We ran r2SCAN+rVV10 on SrZn(CN2)2 (space group Pnma) and found that its formation enthalpy is -0.55 eV atom⁻¹.

We ran HSE06 on PbGa2O5 (space group P21/c) and found that its theoretical bandgap energy is 2.28 eV.

When Ta2ZnGa5 (space group P-4m2) (spin-orbit: if heavy) is calculated with the bands' velocities (r2SCAN, with PBEsol's spin-orbit correction), the bare plasma frequency from the r2SCAN functional, after any correction for spin-orbit effects is 3.40 eV.

When KFe3Ti3NbO12 (space group R3) is calculated with r2SCAN+U, with HSE06's ε∞, the highest phonon frequency at Γ with the non-analytical term correction is 789 cm-1 and the maximum principal refractive index n_max is 2.40.

When MgAl2GeN4 (space group Pmn21) (temperature: 300) is calculated with Boltzmann equation in r2SCAN, the direction-averaged lattice contribution to the thermal conductivity at 300 K from Boltzmann transport theory at the r2SCAN level is 90.18 W/mK, the smallest principal value of the lattice thermal conductivity tensor at 300 K calculated with the r²SCAN functional is 85.2 W/mK, the κL,max/κL,min at 300 K (r2SCAN, BTE) is 1.10, the mean relative spectral width of the phonon modes at 300 K from Boltzmann transport theory at the r²SCAN level is 0.30 % and the r2SCAN BTE coherent share of κ_lat at 300 K is 0.26 %.

We ran r2SCAN on the Cr2B5(01-13) surface (space group P-3m1) and found that its work function φ is 5.10 eV.

When NaSr3Bi3WO12 (space group P1) is calculated with r2SCAN, the bulk elastic modulus is 86 GPa.

We ran strained cells' stresses (r2SCAN) on CuAuWTe4 (space group I222) (temperature: 600, bands: hse06, carriers: holes, doping: 19) and found that its longitudinal modulus M passed to AMSET is 37 GPa.

We ran r2SCAN on AgAlSe2 (space group P212121) and found that its magnetic moment per atom is 0.00 μB per atom.

We ran r2SCAN on the Pt2Hf3O10(401) surface (space group C2/m) and found that its ionization potential (IP) is 6.50 eV.

When KAuO2 (space group Pmmm) is calculated with r2SCAN, the formation enthalpy is -0.91 eV atom⁻¹.

We ran Boltzmann equation in r2SCAN on LiCaAlSb2 (space group P3m1) (temperature: 300, grain: 50) and found that its direction-averaged lattice contribution to the thermal conductivity at 300 K from Boltzmann transport theory at the r2SCAN level is 5.45 W/mK, its smallest eigenvalue of the κL tensor at 300 K (r2SCAN-BTE) is 4.10 W/mK, its κL,max/κL,min at 300 K (r2SCAN, BTE) is 1.49, its mean relative spectral width of the phonon modes at 300 K from Boltzmann transport theory at the r²SCAN level is 1.32 %, its r2SCAN BTE coherent share of κ_lat at 300 K is 0.91 % and its direction-averaged κL (r2SCAN, 300 K, 50 nm grains) is 2.8 W/mK.